Q: What does r2SCAN+U give for CrCu4Li3O8 (#12)?
A: The avg. Bader vol. (Li) is 3.0 Å3, the avg. Bader vol. (Cu) is 8.8 Å3, the avg. Bader vol. (Cr) is 6.8 Å3 and the avg. Bader vol. (O) is 11.9 Å3.

Q: What does r2SCAN+rVV10 give for InRuF6 (C2/m)?
A: The avg. Bader vol. (In) is 11.4 Å3, the avg. Bader vol. (Ru) is 12.3 Å3 and the avg. Bader vol. (F) is 13.5 Å3.

Task: estimate the r2SCAN meta-GGA result for VNi6Zn5 (Cmmm).
Answer: avg. Bader vol. (V) 9.5 Å3, avg. Bader vol. (Ni) 12.3 Å3 and avg. Bader vol. (Zn) 11.3 Å3

Task: estimate the r2SCAN+rVV10 result for As3GeTe3Y8 (#166).
Answer: avg. Bader vol. (Y) 19.4 Å3, avg. Bader vol. (Ge) 34.6 Å3, avg. Bader vol. (As) 35.0 Å3 and avg. Bader vol. (Te) 41.2 Å3